KAgMgTe2 in I-4m2 was studied in hybrid DFT (HSE06), where its computed direct band gap equals 2.36 eV and its computed band gap with SOC equals 2.04 eV.